DFT results

formula, symmetry, system, theory, remark, migration barrier (along a) [eV], "activation energy of diffusion, formation plus migration (along a, stoichiometric crystal at 300 °C) [eV]", migration barrier (along b) [eV], "activation energy of diffusion, formation plus migration (along b, stoichiometric crystal at 300 °C) [eV]", migration barrier (along c) [eV], "activation energy of diffusion, formation plus migration (along c, stoichiometric crystal at 300 °C) [eV]"
orthorhombic titanium disilicide (TiSi2), Fddd, "V_Ti-V_Si divacancy, cell axes in order of increasing length a, b, c", RPBE, the same calculation in r2SCAN missed its lab check on diffusion in compounds; a lower path may exist, 1.45, 5.61, 1.45, 5.61, 1.45, 5.61